V5RhZn2 (space group P-4m2)
functional: r2SCAN+SOC
volume: 13 A^3/atom

MgZnS2 (space group Pna2_1), under biaxial strain of +1% in the (001) plane, other dimensions fixed
functional: PET-OMat-S (machine-learned potential)
energy relative to the unstrained structure: 1.891 meV atom⁻¹
avg. in-plane stress (+ = tension): 1.371 GPa

FeIr5 (space group Cmmm), under uniaxial strain of -1.2% in the [100] direction
functional: GGA-PBEsol
DOS near EF (about ±0.4 eV): 1.077 states/eV per atom
highest zone-center phonon frequency of the computed cell: 220.1 cm-1
highest spin magnetic moment among all atomic sites: 1.944 μ_B
energy relative to the unstrained structure: 2.564 meV atom⁻¹
tension-positive uniaxial stress: -4.886 GPa

TiRh2Al (space group Fm-3m)
functional: GGA-PBEsol
remark: without LO-TO splitting
maximum zone-center phonon frequency (no LO-TO splitting): 308 cm-1